Simulation summary

| Crystal | Space group | System | Method | E_surf [J m⁻²] |
|---|---|---|---|---|
| Ba3Rh(CN)3 | P63/m | (0001) surface, ending in Ba3Rh(CN)3 over Ba3Rh(CN)3 | DFT (r2SCAN) | 0.59 |
| (001) La5Ru2Sn surface | I4/mcm | top layer half a plane of Sn, then 2 La | DFT (r2SCAN) | 0.77 |